## InGa5P6 (P1), N_{P} (site 5 of 6), 1-in-12 replacement
HSE06 results
calculated widest gap near the Fermi level: 0.788 eV
calculated gap between filled and empty levels: 0.788 eV

## TiHf2NbO8 (Pmmm)
MACE-MPA-0 (machine-learned potential) results
energy of formation: -3.28 eV per atom

## L12 TaCo3 (Pm-3m), (111) surface, 8.3 Å film
SevenNet-0 (machine-learned potential) results
surface energy: 1.95 J/m²

## Sr2CaAsBr3 (P4/mmm)
PBEsol results
volume: 32.1 Å³ per atom

## InGa3AsPSb2 (Cm)
PBEsol results
highest zone-centre vibration of the computed cell: 320.8 cm⁻¹
energy of mixing from InGa3As2Sb2 and InGa3P2Sb2 in the Cm structure: 8.772 meV/atom

## In2SbI, freestanding sheet
revTPSS results
remark: doubtful
electron affinity: 3.81 eV

## WMoS4 (P-6m2), vanadium-on-W substitution, 1-in-4 replacement
LDA results
remark: doubtful: it includes the strain energy of another functional's geometry
substitution energy: -0.15 eV

## CdZn4Se3Te2 (R3m)
PET-OMAD-S+D3(BJ) (machine-learned potential) results
energy of formation: -0.43 eV per atom